Computed values

## Mg8AgIn2 [P4/mmm]
r2SCAN meta-GGA results
volume per atom: 22.4 Å3/atom

## Y5Ir4Au [P4/mmm]
r2SCAN meta-GGA results
density of states at the Fermi energy: 0.28 per eV per atom

## ScRhAl5 [P4/mmm]
r2SCAN meta-GGA results
elastic shear modulus: 72.8 GPa
Young's modulus (Y): 179 GPa
Poisson's ratio ν: 0.23
density ρ: 3.98 g cm⁻³
bulk modulus under hydrostatic loading: 110 GPa
universal anisotropy factor AU: 0.16

## C12H10CdCl2N6S2 [P2/c]
r2SCAN+SOC results
spin splitting of the valence band: 0.00 meV
coefficient α of the SOC-induced valence-band spin splitting: 0.00 eV Å
energy separation of the spin-split conduction bands: 0.00 meV
conduction band spin splitting parameter αc: 0.00 eV Å

## SrGaSi [P-6m2]
r2SCAN meta-GGA results
occupation n_4s per Ga atom: 1.1
gallium 4s band centre (filled states only, Fermi level at zero): -7.75 eV
occupation n_4p per Ga atom: 2.7
gallium 4p band centre (filled states only, Fermi level at zero): -3.32 eV
occupation n_3p per Si atom: 3.3
silicon 3p band centre (filled states only, Fermi level at zero): -3.21 eV

## Ti2Mo4Si5 [Ibam]
r2SCAN meta-GGA results
ratio of absorption cross-section to particle volume for a small sphere suspended in water at wavelengths of 400 to 700 nm: 12 μm²/μm³
ratio of absorption cross-section to particle volume for a small sphere suspended in water at wavelengths of 700 to 1350 nm: 4.6 μm²/μm³

## CuFeO [P4/nmm]
r2SCAN meta-GGA results
ΔEf: -0.67 eV per atom

## Co2MnNb4Se12 [C2/m]
r2SCAN+rVV10 results
avg. Bader vol. (Co): 11.2 Å3
avg. Bader vol. (Mn): 13.4 Å3
avg. Bader vol. (Nb): 13.1 Å3
avg. Bader vol. (Se): 26.3 Å3